First-principles data

| Compound | Symmetry | Case | Functional | Remark | Result |
|---|---|---|---|---|---|
| monoclinic In2GaAlN4 | Pm, No. 6 | strained +1.8% in shear between [001] and [010] | PBE | - | E(ε) − E(0) 0.946 meV per atom; shearing stress 1.259 GPa |
| tetragonal HfTiZr2O8 | I-42m, No. 121 | uniaxial strain ∥ [001]: -1.5% | r2SCAN | - | E(ε) − E(0) 2.533 meV per atom; uniaxial normal stress (compression negative) -4.691 GPa |
| monoclinic MgZnO2 | Cm, No. 8 | +2% [100] uniaxial strain, lateral dimensions fixed | PBE | - | E(ε) − E(0) 2.502 meV per atom; uniaxial normal stress (compression negative) 3.434 GPa |
| orthorhombic Ca2PbSn5 | Pmmm, No. 47 | strained +4.5% in shear between [100] and [001] | PBEsol | doubtful | E(ε) − E(0) 5.505 meV per atom |
| 6H-Ba4Ta2O9 | P63/m, No. 176 | (0001) biaxial strain, ε∥ = +2.4%, ε⊥ = 0 | r2SCAN | - | E(ε) − E(0) 12.95 meV per atom; average in-plane stress (tensile positive) 4.657 GPa |
| hexagonal Ge3Si | P-6m2, No. 187 | uniaxial strain ∥ [0001]: +2% | Tersoff (force field) | - | E(ε) − E(0) 4.246 meV per atom; uniaxial normal stress (compression negative) 3.080 GPa |
| rhombohedral LiScF4 | R-3m, No. 166 | strained +3% in shear between [0001] and [1-100] | PBEsol | - | E(ε) − E(0) 1.032 meV per atom; shearing stress 1.128 GPa |
| Au2PbP2 | Cmcm | +1.5% biaxial strain in the (010) plane, other dimensions held | PET-OMat-S (machine-learned potential) | - | E(ε) − E(0) 5.083 meV per atom; average in-plane stress (tensile positive) 2.408 GPa |
| gamma-SnF2 | - | (001) biaxial strain, ε∥ = +2%, ε⊥ = 0 | PET-OMat-S (machine-learned potential) | - | E(ε) − E(0) 1.298 meV per atom; average in-plane stress (tensile positive) 0.499 GPa |
| NbRuRhCo | Pmmm | +4.5% biaxial strain in the (001) plane | PET-OMat-S (machine-learned potential) | - | E(ε) − E(0) 57.49 meV per atom; average in-plane stress (tensile positive) 13.62 GPa |
| monoclinic Ga2PAs | Cm, No. 8 | under biaxial strain of +2.4% in the (010) plane | MACE-MPA-0 (machine-learned potential) | - | E(ε) − E(0) 9.329 meV per atom; average in-plane stress (tensile positive) 2.708 GPa |
| monoclinic TiSiO4 | C2, No. 5 | under biaxial strain of -1% in the (010) plane | rigid-ion Morse (force field) | - | E(ε) − E(0) 0.574 meV per atom; average in-plane stress (tensile positive) -0.657 GPa |
| monoclinic Sr2AlTaO6 | C2/m, No. 12 | +3% [010] uniaxial strain, lateral dimensions fixed | PET-OMat-S (machine-learned potential) | - | E(ε) − E(0) 9.954 meV per atom; uniaxial normal stress (compression negative) 8.540 GPa |
| rhombohedral BiAlO3 | R3m, No. 160 | (0001) biaxial strain, ε∥ = +2.4%, ε⊥ = 0 | r2SCAN | - | E(ε) − E(0) 14.35 meV per atom; average in-plane stress (tensile positive) 8.581 GPa |
| orthorhombic Na2Bi2S3Se | Imm2, No. 44 | uniaxial strain ∥ [001]: +1.6% | LDA | - | E(ε) − E(0) 1.419 meV per atom; uniaxial normal stress (compression negative) 1.162 GPa |
| In2Ga4PAs5 | Pm | +2.4% biaxial strain in the (001) plane, other dimensions held | PBE | - | E(ε) − E(0) 11.82 meV per atom; average in-plane stress (tensile positive) 3.051 GPa |
| 24R-SiC | R3m, No. 160 | uniaxial strain ∥ [1-100]: -1.2% | PET-OMAD-S+D3(BJ) (machine-learned potential) | - | E(ε) − E(0) 1.991 meV per atom; uniaxial normal stress (compression negative) -5.294 GPa |
| hexagonal FeBC | P63mc, No. 186 | (11-20) biaxial strain, ε∥ = +1%, ε⊥ = 0 | PET-OMat-S (machine-learned potential) | - | E(ε) − E(0) 1.996 meV per atom; average in-plane stress (tensile positive) 4.192 GPa |
| calcite-type ZnCO3 | - | under biaxial strain of +2.25% in the (0001) plane | MACE-MPA-0 (machine-learned potential) | - | E(ε) − E(0) 7.669 meV per atom; average in-plane stress (tensile positive) 5.422 GPa |
| cubic Li2WO4 | Fd-3m, No. 227 | under biaxial strain of +1.2% in the (001) plane | PBEsol | - | E(ε) − E(0) 0.700 meV per atom; average in-plane stress (tensile positive) 1.138 GPa |
| 2H-CuAlO2 | - | under biaxial strain of +2.4% in the (0001) plane | PBEsol+D3(BJ) | - | E(ε) − E(0) 11.88 meV per atom; average in-plane stress (tensile positive) 7.796 GPa |
| C14 Laves phase TiFe2 | P63/mmc | +3% uniaxial strain along [11-20], other dimensions held | EAM (force field) | - | E(ε) − E(0) 10.67 meV per atom; uniaxial normal stress (compression negative) 8.277 GPa |
| alpha-Si3N4 | - | (11-20) biaxial strain, ε∥ = +1%, ε⊥ = 0 | GFN1-xTB (tight binding) | - | E(ε) − E(0) 3.203 meV per atom; average in-plane stress (tensile positive) 4.349 GPa |
| tetragonal K2Zn6O7 | P42/mnm, No. 136 | under biaxial strain of -0.8% in the (001) plane | MACE-MPA-0 (machine-learned potential) | - | E(ε) − E(0) 0.694 meV per atom; average in-plane stress (tensile positive) -1.015 GPa |
| tetragonal WNbCo6 | P4/mmm, No. 123 | under biaxial strain of +1.2% in the (001) plane | PET-MAD-S 1.6 (machine-learned potential) | - | E(ε) − E(0) 4.179 meV per atom; average in-plane stress (tensile positive) 4.780 GPa |
| orthorhombic Zn2CdO3 | Cmc21, No. 36 | under biaxial strain of +2% in the (001) plane | PET-OMat-S+D3(BJ) (machine-learned potential) | - | E(ε) − E(0) 5.201 meV per atom; average in-plane stress (tensile positive) 3.054 GPa |
| chalcopyrite ZnGeAs2 | I-42d | +0.5% uniaxial strain along [001] | PET-OMat-S (machine-learned potential) | - | E(ε) − E(0) 0.127 meV per atom; uniaxial normal stress (compression negative) 0.345 GPa |
| Li2AgHF2 | P-3m1 | +3% biaxial strain in the (0001) plane, other dimensions held | PET-MAD-S 1.6 (machine-learned potential) | - | E(ε) − E(0) 6.941 meV per atom; average in-plane stress (tensile positive) 3.439 GPa |
| cubic V3Si | - | under biaxial strain of -0.5% in the (111) plane | PET-MAD-S 1.6 (machine-learned potential) | - | E(ε) − E(0) 0.666 meV per atom; average in-plane stress (tensile positive) -1.621 GPa |
| rhombohedral Bi3SbSe3Te3 | R3m, No. 160 | strained +1.5% in shear between [11-20] and [1-100] | PET-MAD-S 1.6+D3(BJ) (machine-learned potential) | - | E(ε) − E(0) 0.520 meV per atom; shearing stress 0.355 GPa |
| CuAu-I AlGaAs2 | - | under biaxial strain of -1.5% in the (110) plane | r2SCAN | - | E(ε) − E(0) 4.020 meV per atom; average in-plane stress (tensile positive) -1.919 GPa |
| monoclinic Zn2Si2S3Te3 | C2/m, No. 12 | strained +3% in shear between [001] and [010] | PET-OMAD-S (machine-learned potential) | - | E(ε) − E(0) 1.147 meV per atom; shearing stress 0.555 GPa |